First-principles data

compound & system & method & remark & result \\
\hline
SiH$_{3}$ on fluorinated α-Al$_{2}$O$_{3}$(0001) with 15.3 bridging F/nm² & coverage 0.73 per nm², intact & r2SCAN+rVV10 & - & surface deformation energy 0.00 eV; molecular deformation energy on adsorption 0.00 eV; adsorbate-surface interaction energy E$_{int}$ at the adsorbed geometry -0.15 eV; nonlocal dispersion component of E$_{ads}$ -0.11 eV; ΔE$_{ZPE}$ on adsorption 0.03 eV; largest harmonic wavenumber of the adsorbed species 2235 cm^-1 \\
HfCp2Cl2 adsorbed on bare monoclinic WO3(001) & coverage 0.92 per nm², intact & r2SCAN+rVV10 & at best metastable, as a reacted form is lower in r2SCAN+rVV10 & surface deformation energy 0.17 eV; molecular deformation energy on adsorption 0.08 eV; adsorbate-surface interaction energy E$_{int}$ at the adsorbed geometry -1.37 eV; nonlocal dispersion component of E$_{ads}$ -0.60 eV \\
trisilylamine adsorbed on 4H-SiC(0001), with one H on each top Si atom & coverage 1.02 per nm², intact & r2SCAN+rVV10 & - & surface deformation energy 0.00 eV; molecular deformation energy on adsorption 0.05 eV; adsorbate-surface interaction energy E$_{int}$ at the adsorbed geometry -0.37 eV; nonlocal dispersion component of E$_{ads}$ -0.31 eV \\
TaCl$_{5}$ on mono-H-terminated Si(100)-(2×1), both dimer atoms carrying one H each & coverage 0.85 per nm², intact & r2SCAN+rVV10 & - & surface deformation energy 0.08 eV; molecular deformation energy on adsorption 0.19 eV; adsorbate-surface interaction energy E$_{int}$ at the adsorbed geometry -1.02 eV; nonlocal dispersion component of E$_{ads}$ -0.44 eV; ΔE$_{ZPE}$ on adsorption 0.01 eV; largest harmonic wavenumber of the adsorbed species 405 cm^-1 \\
SiH4 adsorbed on bare Cu(110) & coverage 0.93 per nm², intact & r2SCAN+rVV10 & at best metastable, as a reacted form is lower in r2SCAN+rVV10 & surface deformation energy 0.05 eV; molecular deformation energy on adsorption 1.46 eV; adsorbate-surface interaction energy E$_{int}$ at the adsorbed geometry -2.51 eV; nonlocal dispersion component of E$_{ads}$ -0.24 eV; ΔE$_{ZPE}$ on adsorption 0.00 eV; largest harmonic wavenumber of the adsorbed species 2211 cm^-1 \\
Ta(NtBu)(NEt2)3 adsorbed on hydroxylated bixbyite Y2O3(111), with 3.1 bridging OH per nm² & coverage 0.52 per nm², intact & r2SCAN+rVV10 & - & surface deformation energy 0.04 eV; molecular deformation energy on adsorption 0.09 eV; adsorbate-surface interaction energy E$_{int}$ at the adsorbed geometry -1.61 eV; nonlocal dispersion component of E$_{ads}$ -0.92 eV \\
bis(hexafluoroacetylacetonato)palladium adsorbed on α-cristobalite SiO2(101) with 4.9 single silanols per nm² & coverage 0.61 per nm², intact & r2SCAN+rVV10 & - & surface deformation energy 0.21 eV; molecular deformation energy on adsorption 0.07 eV; adsorbate-surface interaction energy E$_{int}$ at the adsorbed geometry -1.50 eV; nonlocal dispersion component of E$_{ads}$ -0.78 eV \\
NH$_{3}$ on fluorinated m-HfO$_{2}$(001) (7.6 bridging F/nm²) & coverage 0.95 per nm², intact & r2SCAN+rVV10 & one of several forms of this termination; the surface is metastable, as it has a lower form & surface deformation energy 0.26 eV; molecular deformation energy on adsorption 0.01 eV; adsorbate-surface interaction energy E$_{int}$ at the adsorbed geometry -1.86 eV; nonlocal dispersion component of E$_{ads}$ -0.16 eV; ΔE$_{ZPE}$ on adsorption 0.13 eV; largest harmonic wavenumber of the adsorbed species 3567 cm^-1 \\
N$_{2}$H$_{4}$ on the 0.25 ML hcp-O (2×2) precovered Ru(0001) surface & coverage 0.99 per nm², intact & r2SCAN+rVV10 & - & surface deformation energy 0.06 eV; molecular deformation energy on adsorption 0.14 eV; adsorbate-surface interaction energy E$_{int}$ at the adsorbed geometry -2.04 eV; nonlocal dispersion component of E$_{ads}$ -0.30 eV; ΔE$_{ZPE}$ on adsorption 0.09 eV; largest harmonic wavenumber of the adsorbed species 3486 cm^-1 \\
N$_{2}$O on unpassivated, bare Ta(110) & coverage 0.81 per nm², intact & r2SCAN+rVV10 & at best metastable, as a reacted form is lower in r2SCAN+rVV10 & surface deformation energy 0.44 eV; molecular deformation energy on adsorption 3.87 eV; adsorbate-surface interaction energy E$_{int}$ at the adsorbed geometry -8.31 eV; nonlocal dispersion component of E$_{ads}$ -0.26 eV; ΔE$_{ZPE}$ on adsorption -0.03 eV; largest harmonic wavenumber of the adsorbed species 1108 cm^-1 \\
SiMe3(NEt2) adsorbed on W(110), with half a layer of O in threefold hollows (2×1) & coverage 0.88 per nm², intact & r2SCAN+rVV10 & - & surface deformation energy 0.02 eV; molecular deformation energy on adsorption 0.17 eV; adsorbate-surface interaction energy E$_{int}$ at the adsorbed geometry -1.13 eV; nonlocal dispersion component of E$_{ads}$ -0.70 eV \\
BF$_{3}$ adsorbed on the clean RuAl(110) surface & coverage 1.00 per nm², intact & r2SCAN+rVV10 & - & surface deformation energy 0.06 eV; molecular deformation energy on adsorption 1.68 eV; adsorbate-surface interaction energy E$_{int}$ at the adsorbed geometry -2.15 eV; nonlocal dispersion component of E$_{ads}$ -0.25 eV; ΔE$_{ZPE}$ on adsorption -0.03 eV; largest harmonic wavenumber of the adsorbed species 1123 cm^-1 \\
HexSH adsorbed on bare α-MoO3(010) & coverage 0.77 per nm², intact & r2SCAN+rVV10 & the gap nearly closes, so it's sensitive to the cell and method & surface deformation energy 0.02 eV; molecular deformation energy on adsorption 0.03 eV; adsorbate-surface interaction energy E$_{int}$ at the adsorbed geometry -0.58 eV; nonlocal dispersion component of E$_{ads}$ -0.38 eV \\
H$_{2}$O on NH-terminated TiN(111), with 1 ML NH in the next-layer N sites & coverage 1.08 per nm², intact & r2SCAN+rVV10 & an idealized termination & surface deformation energy 0.05 eV; molecular deformation energy on adsorption 0.00 eV; adsorbate-surface interaction energy E$_{int}$ at the adsorbed geometry -0.38 eV; nonlocal dispersion component of E$_{ads}$ -0.10 eV; ΔE$_{ZPE}$ on adsorption 0.06 eV; largest harmonic wavenumber of the adsorbed species 3859 cm^-1 \\
TiCl$_{4}$ on the hydrogen-terminated diamond (111) surface (one H per top-layer C atom) & coverage 1.14 per nm², intact & r2SCAN+rVV10 & the gap nearly closes, so it's sensitive to the cell and method & surface deformation energy 0.00 eV; molecular deformation energy on adsorption 0.01 eV; adsorbate-surface interaction energy E$_{int}$ at the adsorbed geometry -0.42 eV; nonlocal dispersion component of E$_{ads}$ -0.31 eV; ΔE$_{ZPE}$ on adsorption 0.00 eV; largest harmonic wavenumber of the adsorbed species 499 cm^-1 \\
dicobalt hexacarbonyl tert-butylacetylene adsorbed on β-Si3N4(0001) with 6.0 OH and 6.0 NH per nm² & coverage 0.67 per nm², intact & r2SCAN+rVV10 & the surface is metastable, as it has a lower form & surface deformation energy 0.03 eV; molecular deformation energy on adsorption 0.02 eV; adsorbate-surface interaction energy E$_{int}$ at the adsorbed geometry -0.91 eV; nonlocal dispersion component of E$_{ads}$ -0.68 eV \\